Within r²SCAN+rVV10, an individual H atom on the (111) surface of Ag (remark: not checked against measurements) is found to have an adatom adsorption energy E_ads (gas-phase atom as zero, negative if bound) of -2.181 eV.
N on P's site at the intrinsic stacking fault on (111) in GaP (F4̄3m, No. 216) (in the q = 0 charge state) was studied in PBEsol on rescaled r²SCAN geometries (VASP) (remark: not checked against measurements), where its segregation energy at the site closest to the fault plane (negative = bound) equals 0.026 eV and its segregation energy at the lowest-energy site near the fault (negative = bound) equals 0.008 eV.
an isolated neutral Ni–Pd atom pair (lowest electronic state found, head-on collision, vs. center-of-mass energy) was studied in scalar-relativistic PBE0 (remark: not checked against measurements), where its classical turning point at 1 eV equals 1.775 Å, its classical turning point at 3 eV equals 1.679 Å, its classical turning point at 10 eV equals 1.507 Å, its classical turning point at 30 eV equals 1.298 Å, its classical turning point at 100 eV equals 1.048 Å and its classical turning point at 300 eV equals 0.820 Å.
wurtzite AlN containing 33.3 at.% scandium relative to total cations ((0001) film, +2% biaxial strain, one Al₃₂Sc₁₆N₄₈ SQS) was studied in r²SCAN+rVV10 (remark: this method missed its lab check), where its kt2 (electromechanical coupling) equals 33.6 %.